Calculated properties

Task: estimate the r2SCAN+rVV10 result for polar orthorhombic (Pca21) Hf0.5Zr0.5O2 with Y on 6.25% of the cation sites and compensating vacancies on 1.56% of the O sites ((001) film at 0% biaxial strain, one quasi-random Hf15Zr15Y2O63 cell).
Answer: average Bader charge per Y atom 2.24 e, average Bader charge per Hf atom 2.73 e, average Bader charge per Zr atom 2.69 e and average Bader charge per O atom -1.36 e

Task: estimate the r2SCAN+rVV10 result for the band of the wag of NH2 bonded to Hf and Si (the higher in wavenumber of 2 such; one mode per cell) at the reacting site after the step N-H* + Hf(OMe)4 → N-Hf(OMe)3* + MeOH on NH2/NH-terminated β-Si3N4(0001) (6.0 NH2 nm⁻², 6.0 NH nm⁻²) (in-plane cell area of 1.5 nm²) (remark: not checked against measurements; the product may have lower forms).
Answer: IR band intensity per simulation cell (electric field along the surface normal) 46 km/mol

Q: What does scalar-relativistic r2SCAN give for an isolated system of one neutral gallium atom and one neutral thallium atom (zero of energy at infinitely separated atoms, lowest electronic state obtained) (remark: not checked against measurements)?
A: The interaction energy ΔE_int at 0.8 Å is 538.1 eV, the interaction energy ΔE_int at 0.9 Å is 334.8 eV and the interaction energy ΔE_int at 1 Å is 211.4 eV.

Q: What does r2SCAN-D4/SMD//B3LYP-D4 give for aqueous-phase Si-N cleavage by HF + AcOH in Si(NH2)2(OH)-NHSiH3 (SiN cluster model) (1 M pre-complexed etchant, +3 explicit H2O, associative route) (remark: this method missed its lab check)?
A: The ΔG‡ of TS4 measured from the separated reactants at 25 °C (step with 2 H transfers) is -24.6 kJ/mol, the ΔG for forming the fourth intermediate, an adduct, from the isolated reactants at 25 °C is -88.3 kJ/mol, the Gibbs free energy at 25 °C of the fifth transition structure (breaking Si–N bond) referenced to the infinitely separated reactants is -65.1 kJ/mol and the ΔG of the product complex vs. separated reactants (25 °C) is -104.2 kJ/mol.

Task: estimate the r2SCAN result for CoSi2 (Fm-3m) (C1 (fluorite) structure, fully relaxed tensile deformation in the [110] direction) (remark: past the first instability in r2SCAN).
Answer: d_min(Co–Si) at peak stress (neighbor pairs of the unstrained lattice) 2.28 Å, d_max(Co–Si) at peak stress over pairs that are neighbors at zero strain 2.50 Å, smallest silicon–silicon separation at maximum stress between atoms that were neighbours at zero strain 2.41 Å and longest Si–Si bond length at peak stress (bonds as defined in the unstrained crystal) 2.87 Å

Q: What does DD-RSH-CAM give for B(Si) in zinc blende GeSi (remark: this method missed its lab check)?
A: The highest stable charge state is 0.00 e and the lowest charge state that is stable is -1 e.

Q: What does rev-vdW-DF2 give for the reaction Mo(CH2CHCH2)* → Mo* + CH2CHCH2* on Mo(110)?
A: The Mo-C separation at the saddle point for the dissociating bond is 3.01 Å, the abs(ν_imag) at the TS, rigid slab is 68 cm⁻¹, the net atomic Bader charges summed over the adsorbate in the transition state is -1.01 e and the zero-point energy correction to the forward activation energy is -0.01 eV.

Task: estimate the PBE0-D3(BJ) result for gaseous WCl5(SMe).
Answer: dipole moment 3.15 D, orbital energy of the HOMO -7.87 eV, computed ΔE_HOMO-LUMO 3.05 eV, ZPVE 120.7 kJ/mol, standard molar entropy at 298 K 487 J/(mol K) and harmonic wavenumber of the most intense infrared absorption 364 cm⁻¹

Q: What does ωB97M-V/SMD//B3LYP-D4 with no outer waters give for aqueous-phase [Bi(NH3)6(H2O)]3+ (capped octahedral, singlet)?
A: The HOMO eigenvalue is -9.656 eV, the lowest virtual orbital energy εL (possibly a diffuse state) is 0.560 eV, the continuum solvation energy is -1676.7 kJ/mol and the μ (center-of-mass origin) is 4.37 D.

Q: What does PBE0-D3(BJ)/SMD//B3LYP-D4 give for the rupture of the Si–N linkage of Si(NH2)3–NHSiH3 (a molecular model of silicon nitride) on reaction with the F⁻ ion in water (3 added explicit waters, c(etchant) = 1 mol/L, along the associative path) (remark: this method missed its lab check)?
A: The reactant-complex free energy at 25 °C, referenced to the free reactants is 20.4 kJ/mol, the Gibbs free energy change at 25 °C from the separated reactants to transition state 1 (Si-F bond-forming step) is 68.1 kJ/mol, the free energy of intermediate 1 (adduct) at 25 °C with respect to the separated reactants is 46.7 kJ/mol, the ΔG of TS2 vs. separated reactants (H transfer, 25 °C) is 68.9 kJ/mol, the second-intermediate free energy referenced to the free reactants (adduct, 25 °C) is 71.7 kJ/mol and the ΔG(separated reactants → Si-N cleavage TS3) at 25 °C is 85.6 kJ/mol.

Q: What does B3LYP-D4/C-PCM with no outer waters give for Cu(N2H4)(H2O)5²⁺ (aq) (octahedral, doublet, ligand bound by 1 amine N; ligand, in any protonation state: hydrazine)?
A: The highest harmonic frequency is 3841 cm⁻¹.

Task: estimate the ωB97M-V//ωB97X-D3(BJ) result for the loss of Cl⁻ from MoFCl5 on gas-phase electron attachment to leave neutral MoFCl4 (remark: not checked against measurements; far from the other functionals).
Answer: minimum energy thermochemically required for the reaction at 0 K -2.60 eV

Task: estimate the LAK on r2SCAN geometries result for an O atom (of a hydroxyl; neighbours Ga at 1.94 Å (which has 4 O), Zn at 1.98 Å (4 O); H at 1.000 Å; 1.0 Å from the defect) at interstitial H (charge -1; as a hydroxyl; nearest metals Ga at 2.3 Å, Zn at 2.4 Å, Zn at 2.7 Å, Ga at 2.8 Å and In at 2.9 Å) in underdense amorphous InGaZnO4 of density 5.53 g/cm³ (remark: such values missed their lab check; a learned potential made the glass; metals trap two of the electrons, and in HSE06 such forms are almost never as stable as charge +1).
Answer: C_Q(¹⁷O) 6.33 MHz and asymmetry ηQ of the quadrupole coupling tensor 0.30

Q: What does r2SCAN+rVV10 give for pyridine adsorbed on dried amorphous SiO2, with strained, exposed Si and 1.4 free OH per nm² (not dissociated, surface concentration 0.69E14 cm-2) (remark: one small patch, and a learned potential made the glass; the surface is metastable, as it has a lower form)?
A: The energy cost of deforming the surface to its adsorbed geometry is 1.09 eV, the E_def(adsorbate) is 0.05 eV, the interaction energy (E_int) of the distorted fragments, adsorbate and surface is -2.99 eV and the Ec^nl contribution to E_ads is -0.26 eV.

Task: estimate the LDA result for polar orthorhombic (Pca21) HfO2 with In on 6.25% of the cation sites and Ta on 6.25% of the cation sites (stress-free, one quasi-random Hf28In2Ta2O64 cell, single domain, axis 1 the long one and 3 along the polarization as counted from fluorite) (remark: not checked against measurements).
Answer: piezoelectric coefficient e33 -1.48 C/m², piezoelectric coefficient e31 -1.48 C/m², piezoelectric coefficient e32 -1.34 C/m², piezoelectric coefficient e15 -0.18 C/m² and piezoelectric coefficient e24 0.70 C/m²

Q: What does r2SCAN give for Ca:HfO2 in the antipolar Pbca phase, 6.25 cation% Ca, with compensating V_O on 3.12% of O sites (zero stress, one Hf30Ca2O62 special quasirandom structure (SQS)) (remark: not checked against measurements)?
A: The smallest pseudocubic lattice constant is 5.007 Å, the length of the middle pseudocubic axis is 5.102 Å and the longest cell edge in the pseudocubic setting is 5.247 Å.

Task: estimate the HSE06 result for interstitial hydrogen near the SiO2-on-Si0.5Ge0.5(001) interface, Si0.5Ge0.5 strained to Si (Si0.5Ge0.5 side of interface 1 at 8.4 Å, 1 Ge + 1 Si bonded (q = +1) and 1 Si bonded (q = -1)) (remark: one site in one model; one charge is only metastable; this method missed its lab check; includes rebonding).
Answer: ΔQ between the relaxed geometries of charge states 0 and -1 6.9 amu^½ Å

Task: estimate the LDA on r2SCAN+rVV10 geometries result for a 180° domain wall on the (010) plane of Pca2_1 ZrO2 (with the tetragonal pattern reversed and the polar layers in register, which is locally Pbca, strained across the polar axis by 0% along a and +3% along b) (remark: not checked against measurements).
Answer: domain-wall energy -3.4 mJ/m² and wall-migration energy barrier for a single step of the entire wall, with O moving across the cation plane 221.4 mJ/m²

Q: What does HISS give for near-interfacial V_O defect containing 2 added H atoms, a-Al2O3 on a-InGaZn4O7 (within non-crystalline Al2O3, 0.1 Å from interface no. 1) (remark: one site in one model; not checked against measurements)?
A: The energy required to remove 2 H as free atoms, with EF at the CBM of amorphous InGaZn4O7 is 5.46 eV.

Q: What does rev-vdW-DF2 give for the reaction AlH(acac)* → Al(acac)* + H* on Rh(111) (acac: acetylacetonate) (remark: this method missed its lab check)?
A: The Ea from the adsorbed reactant is 0.07 eV.

Q: What does harmonic transition-state theory on rev-vdW-DF2 give for bond scission in adsorbed SiH3Cl yielding SiH2Cl* + H* on the Si/Ti-terminated (131) plane of the C54 polymorph of TiSi2 (Miller indices for a < b < c) (remark: this method missed its lab check on barriers; it probably has a faster way to split)?
A: The log10(kf/s⁻¹) at 200 °C is 13.0, the log10(kf/s⁻¹) at 300 °C is 13.1, the log10(kf/s⁻¹) at 400 °C is 13.1, the log10 of the reverse rate constant in s⁻¹ at 300 °C, per site at unit coverages is 10.7 and the common logarithm of the reaction probability per molecule striking the surface from the gas at 300 °C is 0.0.

Q: What does LAK + Boltzmann transport with a constant relaxation time give for FeAl6 (Cmcm) (r2SCAN-optimized geometry with lattice parameters b < a < c) (remark: the same calculation in r2SCAN missed its lab check on Hall coefficients for a constant mean free path; a component's sign depends on the scattering that is assumed; so anisotropic that a polycrystal's value can lie far from the mean)?
A: The 295 K ordinary Hall coeff. (low field, B along a, − for electrons, + for holes) is 0.038 ×10⁻¹⁰ m³/C, the ordinary low-field Hall coefficient RH for B ∥ b at 295 K (negative for electrons) is 4.61 ×10⁻¹⁰ m³/C, the ordinary Hall coefficient R0 in the low-field limit (T = 295 K, H ∥ c, negative for electrons) is 23.6 ×10⁻¹⁰ m³/C and the ordinary Hall coefficient R0 in the weak-field limit at 295 K, averaged over directions (negative for electron-like carriers) is 9.43 ×10⁻¹⁰ m³/C.

Task: estimate the r2SCAN on r2SCAN+rVV10 geometries result for an unsupported (010) nanosheet comprising 6 cationic layers of orthorhombic Pca21-HfO2 (polar axis [001], NH occupying surface O sites at a coverage of 2 per 26 Å² on each face) (remark: not checked against measurements).
Answer: surface formation energy (mean of both faces, relative to the crystal and free NH3 and H2O at 0 K) 3.24 J m⁻², E_rel w.r.t. bulk monoclinic P21/c, NH3(g) and H2O(g) at 0 K 949.5 meV per cation, energy of the parent bulk crystal relative to the bulk monoclinic (P21/c) phase 61.7 meV per cation and ΔE_rxn of the bare slab with NH3, evolving H2O, per O exchanged for NH (negative if exothermic) 0.955 eV

Task: estimate the optB88-vdW//rev-vdW-DF2 result for Ni2Al3(0001) surface (P-3m1) (outer planes as cut: Ni/Al/Ni/Al at depths of 0.0/0.7/1.4/2.4 Å, axes: 4.0 × 4.0 × 4.9 Å) (remark: not checked against measurements).
Answer: surface formation energy (at mid-range chemical potentials) 2.73 J m⁻²